Simulation summary

We ran PBE+D3(BJ) on a 2D sheet of Janus SnSSe (P3m1, trigonal) (3-layer-thick film) and found that its mean nearest-neighbour distance is 2.642 angstrom, its thickness between the outermost atoms is 14.96 angstrom and its average interlayer spacing is 5.939 angstrom.
When the (110) face of tetragonal Hf₂RuNi (P4/mmm, tetragonal) (6.8 Å slab) is calculated with DFT-PBE, the mean nearest-neighbour distance is 2.696 angstrom, the z_max − z_min of the slab's atomic positions is 4.585 angstrom and the minimum atomic pair distance r_min is 2.601 angstrom.
When the (010) face of orthorhombic YScInN₃ (Imm2, orthorhombic) (4.7 Å slab) is calculated with DFT-r2SCAN, the mean nearest-neighbour distance is 2.253 angstrom, the z_max − z_min of the slab's atomic positions is 2.591 angstrom and the minimum atomic pair distance r_min is 2.160 angstrom.
We ran DFT (LDA) on the (010) surface of MgZn2S3 (Cc) (11.5 Å film) and found that its mean nearest-neighbour distance is 2.287 angstrom, its z_max − z_min of the slab's atomic positions is 9.871 angstrom and its minimum atomic pair distance r_min is 2.218 angstrom.
When the (010) face of monoclinic MgCdZn₂Te₄ (Cm, monoclinic) (11.0 Å slab) is calculated with DFT-PBEsol, the mean nearest-neighbour distance is 2.647 angstrom, the z_max − z_min of the slab's atomic positions is 9.419 angstrom and the minimum atomic pair distance r_min is 2.570 angstrom.
When a (112̄0)-cut slab of PdAu (film thickness ~7 Å, {110}-oriented with respect to the parent cubic axes, Pt in place of the outermost Pd) is calculated with DFT-PBE, the mean nearest-neighbour distance is 2.743 angstrom, the thickness between the outermost atoms is 5.755 angstrom and the d_NN between a substituted site and the rest of the film is 2.660 angstrom.
When the (110) face of B1 lanthanum monoselenide (12.7 Å slab) is calculated with DFT (LDA), the mean nearest-neighbour distance is 2.940 angstrom, the z_max − z_min of the slab's atomic positions is 10.69 angstrom and the minimum atomic pair distance r_min is 2.858 angstrom.
When the (0001) surface of beta-Sn3N4 (P63/m) (5.2 Å film) is calculated with DFT-PBEsol, the mean nearest-neighbour distance is 2.010 angstrom, the z_max − z_min of the slab's atomic positions is 4.791 angstrom and the minimum atomic pair distance r_min is 1.940 angstrom.
When a 2D sheet of trigonal Hf₃ZrSe₈ (P3̄m1, trigonal) (layer number N = 1) is calculated with PBE+D3(BJ), the mean nearest-neighbour distance is 2.674 angstrom, the thickness between the outermost atoms is 3.173 angstrom and the lattice parameter a is 7.474 angstrom.
We ran DFT-PBEsol on the (112̄0) face of WC-type vanadium mononitride (9.5 Å slab) and found that its mean nearest-neighbour distance is 1.988 angstrom, its z_max − z_min of the slab's atomic positions is 7.931 angstrom and its minimum atomic pair distance r_min is 1.889 angstrom.
When a 2D sheet of monoclinic chromium trichloride (2-layer-thick film) is calculated with rev-vdW-DF2, the mean nearest-neighbour distance is 2.342 angstrom, the thickness between the outermost atoms is 8.446 angstrom and the average interlayer spacing is 5.776 angstrom.
We ran DFT-PBE on the (010) face of monoclinic Sc₃InN₄ (C2/m, monoclinic) (6.5 Å slab) and found that its mean nearest-neighbour distance is 2.089 angstrom, its z_max − z_min of the slab's atomic positions is 4.826 angstrom and its minimum atomic pair distance r_min is 2.040 angstrom.
When a 2D sheet of trigonal HfSeTe (P3m1, trigonal) (3-layer-thick film) is calculated with PBE+D3(BJ), the mean nearest-neighbour distance is 2.734 angstrom, the thickness between the outermost atoms is 16.16 angstrom and the average interlayer spacing is 6.389 angstrom.
We ran DFT-PBEsol on the (100) face of perovskite yttrium orthochromite (11.1 Å slab) (remark: not the ground state) and found that its mean nearest-neighbour distance is 1.985 angstrom, its z_max − z_min of the slab's atomic positions is 10.05 angstrom and its minimum atomic pair distance r_min is 1.864 angstrom.
When the (010) face of orthorhombic SnGeO₄ (Cmmm, orthorhombic) (13.1 Å slab) is calculated with DFT-PBEsol, the mean nearest-neighbour distance is 1.936 angstrom, the z_max − z_min of the slab's atomic positions is 12.47 angstrom and the minimum atomic pair distance r_min is 1.855 angstrom.
We ran DFT-PBEsol on the (11-20) surface of MnSiSb2 (P3m1) (4.0 Å film) and found that its mean nearest-neighbour distance is 2.548 angstrom, its z_max − z_min of the slab's atomic positions is 3.043 angstrom and its minimum atomic pair distance r_min is 2.505 angstrom.
We ran DFT-PBE on the (001) face of orthorhombic Ni₂CuSn (Cmcm, orthorhombic) (4.3 Å slab) and found that its mean nearest-neighbour distance is 2.532 angstrom, its z_max − z_min of the slab's atomic positions is 2.666 angstrom and its minimum atomic pair distance r_min is 2.477 angstrom.
When the (010) face of orthorhombic Pd₅PtGe₃ (Amm2, orthorhombic) (11.5 Å slab) is calculated with DFT-PBEsol, the mean nearest-neighbour distance is 2.475 angstrom, the z_max − z_min of the slab's atomic positions is 9.848 angstrom and the minimum atomic pair distance r_min is 2.405 angstrom.
When a 2D sheet of triclinic NbSeSBr₂ (P1̄, triclinic) (layer number N = 1) is calculated with PBE+D3(BJ), the mean nearest-neighbour distance is 2.458 angstrom, the thickness between the outermost atoms is 4.379 angstrom, the lattice parameter a is 6.559 angstrom and the lattice constant b is 11.46 angstrom.
We ran DFT-PBE on the (110) face of zircon-type calcium chromate(VI) (5.2 Å slab) (remark: doubtful) and found that its mean nearest-neighbour distance is 1.768 angstrom, its z_max − z_min of the slab's atomic positions is 4.602 angstrom and its minimum atomic pair distance r_min is 1.638 angstrom.
When the (112̄0) face of NiAs-type chromium(II) telluride (P6₃/mmc, hexagonal) (6.1 Å slab) is calculated with DFT-PBEsol, the mean nearest-neighbour distance is 2.677 angstrom, the z_max − z_min of the slab's atomic positions is 4.157 angstrom and the minimum atomic pair distance r_min is 2.659 angstrom.
When the (110) face of tetragonal CoNi₄Al₅ (P4/m, tetragonal) (18.3 Å slab) is calculated with DFT-PBE, the mean nearest-neighbour distance is 2.464 angstrom, the z_max − z_min of the slab's atomic positions is 17.20 angstrom and the minimum atomic pair distance r_min is 2.381 angstrom.
When the (10-11) surface of ilmenite-type NaNbO3 (R-3) (4.4 Å film) is calculated with DFT-PBEsol, the mean nearest-neighbour distance is 1.928 angstrom, the z_max − z_min of the slab's atomic positions is 3.863 angstrom and the minimum atomic pair distance r_min is 1.772 angstrom.
When a (0001) film of Ag2In3 (about 12 Å thick, with Sb for the outermost In) is calculated with DFT-PBEsol, the mean nearest-neighbour distance is 2.821 angstrom, the thickness between the outermost atoms is 9.740 angstrom and the d_NN between a substituted site and the rest of the film is 2.823 angstrom.